PBEsol on HSE06 geometries predicts that a F-for-C substitution complexed with an Al-for-Si substitution in 4H-silicon carbide [#186] (4H polytype, charge +1, spin 1/2, on the hexagonal site of Si and the quasi-cubic site of C, about Cs symmetry, nucleus: Si with 4 C at 1.87 to 1.91 Å, 2.89 Å from the atom with the most spin, mean of 2 alike) (remark: this charge is never the stable one; the isotropic part lacks core polarization) has an A_iso(²⁹Si) of -27.4 MHz and a ²⁹Si dipolar hyperfine coupling T (A∥ = a_iso + 2T) of -1.02 MHz.
PBEsol on HSE06 geometries gives interstitial Ni complexed with substitutional Zn in diamond cubic silicon (charge 0, spin 1, about C3v symmetry, nucleus: Si with 3 Si at 2.34 to 2.36 Å, 1 Ni at 2.49 Å and 1 Zn at 2.51 Å, 2.49 Å from the atom with the most spin, mean of 3 alike) (remark: the ground state is unsure; the isotropic part lacks core polarization) an A_iso(²⁹Si) of -31.2 MHz and a ²⁹Si dipolar hyperfine coupling T (A∥ = a_iso + 2T) of -9.03 MHz.
HSE06 predicts that a Hg-for-Si substitution in zinc-blende Si0.5Ge0.5 (an ordered alloy, charge -1, spin 1/2, about Cs symmetry, nucleus: Si with 4 Ge at 2.39 to 2.41 Å, 6.15 Å from the atom with the most spin, mean of 2 alike) (remark: sensitive to the k-mesh; the isotropic part lacks core polarization) has an A_iso(²⁹Si) of -13.6 MHz and a ²⁹Si dipolar hyperfine coupling T (A∥ = a_iso + 2T) of -3.87 MHz.
r²SCAN on HSE06 geometries predicts that an Ag-for-Si substitution in β-silicon nitride (charge -2, spin 1/2, about Cs symmetry, nucleus: Si with 4 N at 1.67 to 1.74 Å, 3.06 Å from the atom with the most spin) (remark: the isotropic part lacks core polarization) has an A_iso(²⁹Si) of 7.42 MHz and a ²⁹Si dipolar hyperfine coupling T (A∥ = a_iso + 2T) of -1.98 MHz.
r²SCAN on HSE06 geometries predicts that a Si-for-Ga substitution complexed with a Li-for-Ga substitution in wurtzite gallium nitride (charge 0, spin 1/2, about Cs symmetry, nucleus: Si with 4 N at 1.73 to 1.79 Å, part of the defect, 5.13 Å from the atom with the most spin) (remark: the isotropic part lacks core polarization) has an A_iso(²⁹Si) of -0.11 MHz and a ²⁹Si dipolar hyperfine coupling T (A∥ = a_iso + 2T) of -0.16 MHz.
PBEsol on HSE06 geometries gives F on O's site next to P on Si's site in Si2N2O [Cmc21] (charge -1, spin 1/2, about C1 symmetry, nucleus: Si with 1 O at 1.64 Å and 3 N at 1.66 to 1.76 Å, 3.42 Å from the atom with the most spin, mean of 2 alike) (remark: this charge is never the stable one; the isotropic part lacks core polarization) an A_iso(²⁹Si) of -32.9 MHz and a ²⁹Si dipolar hyperfine coupling T (A∥ = a_iso + 2T) of -2.91 MHz.
DD-PBE0 on HSE06 geometries predicts that a Zr-for-Si substitution complexed with a Sn-for-Si substitution in α-quartz silica [#154] (charge +1, spin 1/2, about C1 symmetry, nucleus: Si with 4 O at 1.60 to 1.61 Å, 3.38 Å from the atom with the most spin) (remark: the isotropic part lacks core polarization) has an A_iso(²⁹Si) of 1.02 MHz and a ²⁹Si dipolar hyperfine coupling T (A∥ = a_iso + 2T) of -0.39 MHz.